DFT results

crystal; space group; case; method; remark; result
Si-I; -; substitutional gold atom complexed with a vanadium interstitial defect, charge +1, spin 1/2, about C2v symmetry, nucleus: Au with 4 Si at 2.40 to 2.46 Å and 1 V at 2.75 Å, part of the defect, 2.75 Å from the atom with the most spin; r2SCAN on HSE06 geometries; "the ground state is unsure; may be spin-contaminated"; ∫(ρ↑ − ρ↓) dV over the atom's Voronoi cell -0.237 electrons
wurtzite GaN; No. 186; arsenic incorporated on the nitrogen sublattice complexed with iron incorporated on the gallium sublattice, charge +2, spin 5/2, about Cs symmetry, nucleus: Ga with 4 N at 1.91 to 1.98 Å, 2.78 Å from the atom with the most spin; r2SCAN on HSE06 geometries; "a state with opposed spins is lower; not HSE06's ground state; not a gapped ground state in this method"; ∫(ρ↑ − ρ↓) dV over the atom's Voronoi cell 0.003 electrons
zincblende Si0.5Ge0.5; No. 216; mercury incorporated on the silicon sublattice, an ordered alloy, charge +1, spin 3/2, about Td symmetry, nucleus: Ge with 4 Si at 2.40 Å, 6.08 Å from the atom with the most spin, mean of 12 alike; r2SCAN on HSE06 geometries; "the ground state is unsure; probably depends on the cell's size; sensitive to the k-mesh"; ∫(ρ↑ − ρ↓) dV over the atom's Voronoi cell 0.033 electrons
ordered Hf0.5Zr0.5O2; No. 7; aluminum incorporated on the zirconium sublattice complexed with lanthanum incorporated on the zirconium sublattice, polar orthorhombic phase, Hf and Zr in alternate (001) planes, charge -1, spin 1/2, about C1 symmetry, nucleus: Hf with 7 O at 2.05 to 2.30 Å, 2.14 Å from the atom with the most spin; DD-PBE0 on HSE06 geometries; this charge is never the stable one; ∫(ρ↑ − ρ↓) dV over the atom's Voronoi cell 0.005 electrons
4H-CSi; -; sulfur incorporated on the carbon sublattice complexed with a vacant silicon site, 4H polytype, charge +1, spin 3/2, on the hexagonal site of Si and the quasi-cubic site of C, about Cs symmetry, nucleus: Si with 4 C at 1.84 to 1.89 Å, 1.84 Å from the atom with the most spin; PBEsol on HSE06 geometries; "a state with opposed spins is lower; the ground state is unsure"; ∫(ρ↑ − ρ↓) dV over the atom's Voronoi cell 0.015 electrons
hexagonal La2O3; P-3m1; N on O's site next to interstitial H, charge +1, spin 1/2, on the O site with 6 La at a mean 2.73 Å, about C1 symmetry, nucleus: La with 6 O at 2.27 to 2.69 Å, 1 H at 2.52 Å and 1 N at 2.92 Å, 2.92 Å from the atom with the most spin; PBEsol on HSE06 geometries; "this charge is never the stable one; another electronic state than HSE06's"; ∫(ρ↑ − ρ↓) dV over the atom's Voronoi cell -0.001 electrons
α-quartz O2Si; -; sulfur incorporated on the oxygen sublattice complexed with a vacant oxygen site, charge +1, spin 1/2, about C1 symmetry, nucleus: Si with 2 O at 1.61 to 1.63 Å and 1 S at 2.10 Å, with the most spin; DD-PBE0 on HSE06 geometries; this charge is never the stable one; ∫(ρ↑ − ρ↓) dV over the atom's Voronoi cell 0.676 electrons
ZB AsGa; -; arsenic-on-gallium antisite defect complexed with beryllium incorporated on the gallium sublattice, charge 0, spin 1/2, about Cs symmetry, nucleus: Ga with 4 As at 2.45 to 2.46 Å, 14.16 Å from the atom with the most spin; DFT-HSE06; -; "∫(ρ↑ − ρ↓) dV over the atom's Voronoi cell 0.005 electrons; atomic s spin population ρs (PAW sphere) 0.002 electrons; p contribution to the site's PAW-sphere spin magnetisation 0.002 electrons"
baddeleyite-type HfO2; -; barium incorporated on the hafnium sublattice complexed with nitrogen incorporated on the oxygen sublattice, charge +2, spin 1/2, on the O site with 3 Hf at a mean 2.08 Å, about C1 symmetry, nucleus: Hf with 6 O at 2.00 to 2.22 Å, 3.26 Å from the atom with the most spin; DFT-HSE06; -; "∫(ρ↑ − ρ↓) dV over the atom's Voronoi cell 0.006 electrons; p contribution to the site's PAW-sphere spin magnetisation 0.001 electrons; d contribution to the site's PAW-sphere spin magnetisation 0.005 electrons"
β-N4Si3; -; hafnium incorporated on the silicon sublattice complexed with oxygen incorporated on the nitrogen sublattice, charge 0, spin 1/2, on the N site with 3 Si at a mean 1.73 Å, about Cs symmetry, nucleus: Si with 1 O at 1.70 Å and 3 N at 1.70 to 1.71 Å, 3.29 Å from the atom with the most spin; r2SCAN on HSE06 geometries; this charge is never the stable one; ∫(ρ↑ − ρ↓) dV over the atom's Voronoi cell 0.003 electrons
wurtzite AlN; -; boron incorporated on the aluminum sublattice complexed with scandium incorporated on the aluminum sublattice, charge +1, spin 1/2, about Cs symmetry, nucleus: Sc with 4 N at 2.03 to 2.12 Å, part of the defect, 3.01 Å from the atom with the most spin; r2SCAN on HSE06 geometries; -; ∫(ρ↑ − ρ↓) dV over the atom's Voronoi cell -0.001 electrons
tetragonal O3SrTi; -; technetium incorporated on the titanium sublattice, charge -1, spin 1, about C2h symmetry, nucleus: Ti with 6 O at 1.92 to 1.99 Å, 3.9 Å from the atom with the most spin, mean of 2 alike; DFT-HSE06; some of the distortion may be the host's own; "∫(ρ↑ − ρ↓) dV over the atom's Voronoi cell 0.026 electrons; d contribution to the site's PAW-sphere spin magnetisation 0.026 electrons"
zincblende GaP; No. 216; zinc incorporated on the gallium sublattice complexed with a vacant phosphorus site, charge +1, spin 1/2, about C3v symmetry, nucleus: Ga with 4 P at 2.36 to 2.39 Å, 3.68 Å from the atom with the most spin, mean of 6 alike; DD-PBE0 on HSE06 geometries; this charge is never the stable one; ∫(ρ↑ − ρ↓) dV over the atom's Voronoi cell 0.007 electrons
N2OSi2; No. 36; fluorine incorporated on the oxygen sublattice complexed with an oxygen-on-nitrogen antisite defect, charge +1, spin 1/2, about C1 symmetry, nucleus: Si with 2 N at 1.71 Å and 1 O at 1.86 Å, with the most spin; r2SCAN on HSE06 geometries; this charge is never the stable one; ∫(ρ↑ − ρ↓) dV over the atom's Voronoi cell 0.557 electrons
ZB InP; -; iron incorporated on the indium sublattice, charge -1, spin 2, about D2d symmetry, nucleus: Fe with 4 P at 2.43 Å, part of the defect and with the most spin; DD-PBE0 on HSE06 geometries; -; ∫(ρ↑ − ρ↓) dV over the atom's Voronoi cell 3.502 electrons
α-Al2O3; R-3c; La on Al's site next to Zn on Al's site, charge 0, spin 1/2, about C1 symmetry, nucleus: Al with 6 O at 1.80 to 1.98 Å, 1.97 Å from the atom with the most spin; DFT-HSE06; -; "∫(ρ↑ − ρ↓) dV over the atom's Voronoi cell -0.008 electrons; atomic s spin population ρs (PAW sphere) -0.002 electrons; p contribution to the site's PAW-sphere spin magnetisation -0.004 electrons; d contribution to the site's PAW-sphere spin magnetisation -0.002 electrons"
diamond-cubic Ge; -; indium-vacancy complex, at the measured lattice, charge 0, spin 1/2, about C2h symmetry, nucleus: In with 6 Ge at 2.87 to 2.90 Å, part of the defect, 2.87 Å from the atom with the most spin; DD-PBE0 on HSE06 geometries; "probably depends on the cell's size; sensitive to the k-mesh"; ∫(ρ↑ − ρ↓) dV over the atom's Voronoi cell 0.008 electrons
monoclinic ZrO2; P21/c; La on Zr's site next to Y on Zr's site, charge -1, spin 1/2, about C1 symmetry, nucleus: Y with 7 O at 2.16 to 2.48 Å, part of the defect, 2.17 Å from the atom with the most spin; r2SCAN on HSE06 geometries; this charge is never the stable one; ∫(ρ↑ − ρ↓) dV over the atom's Voronoi cell -0.007 electrons